Computed values

| crystal | symmetry | system | theory | remark | result |
|---|---|---|---|---|---|
| InGaZnO4 | P2/m | Mg on Zn's site next to interstitial F, Ga and Zn ordered in rows, charge 0, spin 1/2, about C1 symmetry, nucleus: F with 1 Ga at 1.85 Å and 1 Mg at 1.88 Å, part of the defect, 2.26 Å from the atom with the most spin | HSE06 | a lower, rearranged state exists; in a test radical the isotropic part was over 25% off the all-electron value | ¹⁹F isotropic hyperfine interaction A_iso 66.8 MHz; b(¹⁹F) in A∥ = a + 2b 66.1 MHz |
| α-cristobalite SiO2(101) surface with 4.9 single silanol groups per nm² | - | C atom (in C8H8O2Ru; bonded to O and Ru; one of 2 alike) of the adsorbed product of the step Ru(chd)(CO)3 → Ru(chd)(CO)2* + CO (chd = 1,3-cyclohexadiene), coverage 0.61 per nm² | HSE06 ΔSCF on r2SCAN+rVV10 geometries | not checked against measurements; the product may have lower forms | core-level C 1s binding-energy shift (relative to C bonded to O and Ru in gaseous Ru(chd)(CO)3) -1.01 eV |